With B2GP-PLYP-D3(BJ)//ωB97X-D3(BJ), we obtain for the gas-phase dissociative ionization e⁻ + Ti(SiMe3)(OMe)3 → Ti(SiMe3)(OMe)2 + OCH3⁺ (rearranged) + 2 e⁻ (remark: not checked against measurements) a reaction threshold energy from thermochemistry at 0 K of 11.85 eV.